Calculated properties

MgCd3Se4 in P-43m; r2SCAN+rVV10; enthalpy of formation: -0.91 eV atom⁻¹